With DFT-r2SCAN, we obtain for ordered Sr0.5Ca0.5O (R-3m, no. 166) a lowest zone-center optical phonon frequency (negative if imaginary) of 142.2 cm-1, a direction-averaged lattice contribution to the thermal conductivity at room temperature of 9.093 W/m-K, a phonon thermal conductivity perpendicular to the c-axis at room temperature of 9.279 W/m-K, a κ_L along the c axis at room temperature of 8.720 W/m-K and a mean phonon thermal conductivity κ_ph at room temperature, excluding phonon-isotope scattering of 9.164 W/m-K.